RPBE run on As substituted for Si at the Σ3 (112)[1-10] STGB in cubic fluorite-type CoSi2, Γ = 1/1.04 atoms/nm² (remark: not checked against measurements) finished: segregation energy from a substitutional site in bulk CoSi2 (negative if bound) (most stable site) = -0.22 eV
DFT (r2SCAN) run on Cl_Si at the CoSi2(111) (Si-terminated)/TaN(0001) (WC-type, N-terminated) coincidence interface, solute substitution for Si at a distance of 2.0 Å from the interface plane, one solute per 0.86 nm², 7:12 surface-cell coincidence, 10.9° rotation, strain on TaN -2.2% and -2.2% (remark: not checked against measurements; an idealized interface, with no sites tried inside the TaN; a lower structure may exist; the clean interface may be only metastable) finished: segregation energy from a substitutional site in bulk CoSi2 (negative if bound) = -1.38 eV